r2SCAN gives rhombohedral (R3m) InGaZnO4 in which 6.25% of the Ga is replaced by Zr ([Zr] = 7.7×10²⁰ cm⁻³) (Ga and Zn on separate crystal planes, periodically arranged neutral dopants, cell fixed to the undoped r2SCAN one, spin-orbit interaction omitted) (remark: the same calculation in HSE06 missed its lab check) a calculated ΔE_g (undoped host, same electron density, jellium background) of -0.001 eV, an optical bandgap increase of the undoped host with as many excess electrons in a homogeneous neutralizing background of 1.007 eV, an optical effective mass m*_opt of the dopant-free host with as many extra electrons and a uniform neutralizing background of 0.390 m_e and an unscreened plasma frequency of the undoped host with the same number of electrons in a jellium background of 1.65 eV.
PBE0-D3(BJ)//ωB97X-D3(BJ) predicts that the electron-impact fragmentation of CF2BrI gas into the cation CFBrI⁺ and the atomic anion F⁻ (remark: not checked against measurements) has a thermodynamic threshold energy at 0 K of 9.27 eV.
r²SCAN+rVV10 gives the reaction O-Hf(NEt2)3* + H → O-Hf(NEt2)2(NEtCHMe)* + H2 (hydrogen abstraction by a radical; following O-H* + Hf(NEt2)4 → O-Hf(NEt2)3* + HNEt2; the grafted Hf is bonded to one O and one OH of the surface) on α-cristobalite SiO2(101) with 4.9 single silanols per nm² (1.63 nm² cell) (remark: not checked against measurements; no saddle was found) an activation energy relative to the initial point of the path of 0.00 eV and a ΔE‡_overall, largest rise from any state to a subsequent one, desorption step included of 0.05 eV.
r²SCAN ΔSCF on r²SCAN+rVV10 geometries gives a C atom (bonded to 2 F and C, and to Mo of the surface) of intact adsorbed hexafluorobutadiene on bare Mo(110) surface (adsorbate coverage of 0.89 per nm²) (remark: its lab check passed, but had no case like this; at best metastable, as a reacted form is lower) a C 1s core-level binding energy relative to E_F (calibrated against one experimental peak) of 287.55 eV.
LAK on r²SCAN geometries gives an In atom (bonded to 5 O; 3.03 Å from the defect) at an O vacancy holding two H (charge +2; as one H on metal and a hydroxyl; the missing O was bonded to 4 In and 1 Zn; nearest metals Zn at 2.0 Å, In at 2.3 Å, In at 2.6 Å, In at 2.7 Å and In at 2.8 Å) in a-InZnO (In:Zn = 5:1) (remark: such values missed their lab check, which had only other elements; a learned potential made the glass) an indium-115 quadrupolar coupling C_Q of 325 MHz.
optB88-vdW//r²SCAN+rVV10 predicts that the reaction O-H* + HfCl4 → O-HfCl3* + HCl at a full inhibitor layer of acetylacetone (enol) (bound by Hacac + OH* → C5H7O2* + H2O; 2.0 per nm²), less one molecule per cell, on amorphous TiO2 surface with an OH density of 4.1 nm⁻² (1.46 nm² supercell) (remark: not checked against measurements; one patch of a glass that a learned potential made) has a transition-state level, with the zero of energy at the separated reactants of -0.87 eV, an activation energy E_a referenced to the adsorbed state of 0.77 eV, a ΔE_TS = E_TS(with inhibitor) − E_TS(without inhibitor), best site on each surface of 0.51 eV, a reaction energy to the adsorbed products, relative to the separated reactants of -1.47 eV and a ΔE_r for non-interacting reactants going to non-interacting products of -1.03 eV.
B3LYP-D4/C-PCM with 12 explicit outer waters predicts that the aqueous [Hf(H2NSO3)(OH)3(H2O)2] complex (octahedral, singlet, ligand bound by 1 sulfuryl O; ligand, in any protonation state: sulfamate) has a mean bond length from Hf to the ligand's sulfuryl O of 2.197 Å, a mean Hf–O(hydroxo) distance of 2.017 angstrom, a ⟨r(Hf–OH2)⟩ of 2.276 angstrom, a number of hydrogen bonds accepted from the solute by outer-shell water molecules of 5 and a hydrogen-bond number N_HB (donor: outer waters, acceptor: solute) of 6.
LAK + Boltzmann transport with a constant mean free path predicts that Pt5AlP (space group P4/mmm) (r2SCAN structure) (remark: the same calculation in r2SCAN missed its lab check) has a single-band carrier concentration at 295 K from the absolute value of the mean R_H of 0.800 ×10²² cm⁻³ and a Hall mobility at 295 K divided by the mean free path in nm of 2.01 cm2/V·s.